Compound  Case  Functional  Remark  Result
O-site N dopant in low-density a-InGaZnO4 (5.53 g/cc)  parent site O, CN = 3: Ga (1.86 Å), Zn (1.96 Å), In (2.11 Å)  HISS  a learned potential made the glass; not checked against measurements, and a related check on crystals missed; a single hole may be bound too weakly; one site in one model  effective correlation energy U 0.64 eV
interstitial C near the interface of SiO2 with the ±c faces of 4H-SiC  1.0 Å into the amorphous SiO2 from interface 1, the Si face, (0001), of 4H-SiC against SiO2, bonded to 1 H + 1 O + 1 Si at charge +2, bonded to 1 O + 3 Si at charge -2  HSE06  one site in one model; the defect moves or rebonds away from this site; this method missed its lab check  effective correlation energy U_eff at charge state +1 -0.73 eV
N_O defect in a-In-Ga-Zn-O with a cation ratio of In:Ga:Zn = 1:4:1  at the position of a host O atom formerly bound to Ga (1.81 Å), Ga (1.93 Å) and Ga (1.94 Å)  HSE06  a learned potential made the glass; not checked against measurements, and a related check on crystals missed; a single hole may be bound too weakly; one site in one model; includes a lasting rearrangement of the glass  effective correlation energy U -0.65 eV
an O vacancy near the interface of amorphous Al2O3 on amorphous SiO2  2.6 Å into the amorphous Al2O3 from interface 1, at a site bonded to 3 Al  r2SCAN  one site in one model; not converged with the cell's size; the same calculation in HSE06 missed its lab check  effective correlation energy U_eff at charge state -1 -0.91 eV
interstitial O in a non-crystalline In-Ga-Zn mixed oxide (In:Ga:Zn = 2:3:1 by moles of metal)  at a site where it rests at charge 0 as a peroxide ion, with O bonded to Ga at 2.11 Å, In at 2.20 Å, In at 2.54 Å, and O bonded to Ga at 2.16 Å, In at 2.17 Å, In at 2.48 Å  DD-PBE0  a learned potential made the glass; not checked against measurements, and a related check on crystals missed; a single hole may be bound too weakly; one site in one model; includes a lasting rearrangement of the glass; a lower form of another sort isn't counted  effective correlation energy U -0.90 eV
V_O near the m-HfO2(001)/a-SiO2 interface  at a depth of 0.6 Å in amorphous SiO2 from interface 2, with 1 Hf and 1 Si nearest neighbors  r2SCAN  one site in one model; not converged with the cell's size; the same calculation in HSE06 missed its lab check  effective correlation energy U_eff at charge state +1 -0.77 eV
O-site N in amorphous In-Zn mixed oxide ([In]:[Zn] = 2:1)  O site, first-shell In at 2.07, 2.15, 2.23 and 2.52 Å in the undefected cell  DD-PBE0  a learned potential made the glass; not checked against measurements, and a related check on crystals missed; a single hole may be bound too weakly; one site in one model  effective correlation energy U -0.52 eV
O-vacancy defect near the interface of an amorphous SiO2 film on amorphous InGaZnO4 (model #2)  at a depth of 5.5 Å in amorphous InGaZnO4 from interface 2, with 3 Ga and 1 In nearest neighbors  TASK  one site in one model; not converged with the cell's size; a lower structure may be missing; the same calculation in HSE06 missed its lab check  effective correlation energy U_eff at charge state +1 -0.90 eV
interstitial O in a non-crystalline In-Ga-Zn mixed oxide (In:Ga:Zn = 2:1:1 by moles of metal)  at a site where it rests at charge 0 as a peroxide ion, with O bonded to In at 2.25 Å, In at 2.38 Å, In at 2.43 Å, and O bonded to In at 2.27 Å, Ga at 2.34 Å, In at 2.47 Å  HISS  a learned potential made the glass; not checked against measurements, and a related check on crystals missed; a single hole may be bound too weakly; one site in one model; includes a lasting rearrangement of the glass  effective correlation energy U -0.46 eV
O_i near the SiO2/Si3N4 interface  depth of 1.9 Å in amorphous SiO2 from interface 1, 2 Si neighbor(s) in charge state +2, 2 Si neighbor(s) in charge state -2  r2SCAN  one site in one model; includes a wider rearrangement of the stack; the defect moves or rebonds away from this site; the same calculation in HSE06 missed its lab check  effective correlation energy U_eff at charge state -1 -2.08 eV
near-interface N vacancy in Si2N2O/Si(001)  d = 3.2 Å from interface 2 into a-Si2N2O, local coordination 3 × Si  HISS  one site in one model; the same calculation in HSE06 missed its lab check  effective correlation energy U_eff at charge state 0 -0.44 eV
O-site N in amorphous In-Ga mixed oxide ([In]:[Ga] = 1:1)  at an O site with original bond lengths of 1.84 and 1.84 Å (Ga–O) and 2.18 Å (In–O)  HISS  a learned potential made the glass; not checked against measurements, and a related check on crystals missed; a single hole may be bound too weakly; one site in one model; includes a lasting rearrangement of the glass  effective correlation energy U 0.33 eV